We ran r2SCAN+U on CrZnCuLiO<sub>4</sub> (P2/m) and found that its formation energy is -1.77 eV/atom. When In<sub>2</sub>GeSe<sub>2</sub> (P3m1) is calculated with r2SCAN+rVV10, the formation energy is -0.52 eV/atom. When ScVWO7 (C2/m) is calculated with r2SCAN+rVV10, the formation energy is -2.79 eV/atom. We ran r2SCAN meta-GGA on Rh<sub>3</sub>TaGe<sub>3</sub> (P1) and found that its formation energy is -0.51 eV/atom. When Co<sub>2</sub>MnAs<sub>2</sub> (I4/mmm) is calculated with r2SCAN+rVV10, the formation energy is -0.18 eV/atom. When NiAlAsSe (R-3m) is calculated with r2SCAN+rVV10, the formation energy is -0.60 eV/atom. We ran r2SCAN meta-GGA on VDyO<sub>4</sub> (P4/nbm) and found that its formation energy is -3.24 eV/atom. When Ta<sub>7</sub>B<sub>2</sub> (C2/m) is calculated with r2SCAN meta-GGA, the formation energy is -0.27 eV/atom. We ran r2SCAN meta-GGA on GaBiO<sub>3</sub> (P2<sub>1</sub>/m) and found that its formation energy is -1.63 eV/atom. We ran r2SCAN+rVV10 on Bi<sub>2</sub>Cu<sub>4</sub>O (C2/m) and found that its formation energy is -0.23 eV/atom. When IrGdO<sub>3</sub> (Pnma) is calculated with r2SCAN meta-GGA, the formation energy is -2.23 eV/atom. When PrB<sub>2</sub>O<sub>4</sub>Cl (P-1) is calculated with r2SCAN+rVV10, the formation energy is -2.96 eV/atom. When KCu2Cl4F (P-1) is calculated with r2SCAN+rVV10, the formation energy is -1.37 eV/atom. We ran r2SCAN meta-GGA on RuCu (C2/m) and found that its formation energy is 0.03 eV/atom. We ran r2SCAN meta-GGA on Y<sub>4</sub>MnN<sub>5</sub> (P3m1, No. 156) and found that its formation energy is -1.66 eV/atom. We ran r2SCAN meta-GGA on BaCoTe3 (P2_1/c) and found that its formation energy is -0.86 eV/atom. We ran r2SCAN meta-GGA on SnHfSrS<sub>5</sub> (P2<sub>1</sub>/c) and found that its formation energy is -1.37 eV/atom. We ran r2SCAN+U on SrFe2SiO5 (Cc) and found that its formation energy is -2.44 eV/atom. When PbPtSe (P213) is calculated with r2SCAN meta-GGA, the formation energy is -0.46 eV/atom. When InTa2N2 (P21/c) is calculated with r2SCAN meta-GGA, the formation energy is -1.02 eV/atom. We ran r2SCAN meta-GGA on CaPd<sub>2</sub>O<sub>6</sub>Se (P-1) and found that its formation energy is -1.18 eV/atom. We ran r2SCAN+rVV10 on Sc<sub>2</sub>Ni<sub>2</sub>Te<sub>5</sub> (P-1) and found that its formation energy is -0.77 eV/atom. When CrTi<sub>3</sub>C (P2<sub>1</sub>/m) is calculated with r2SCAN meta-GGA, the formation energy is -0.40 eV/atom. When N<sub>2</sub>H<sub>8</sub>Rb<sub>3</sub>Al<sub>4</sub>TaF<sub>22</sub> (P1) is calculated with HSE06 hybrid DFT, the formation energy is -2.75 eV/atom.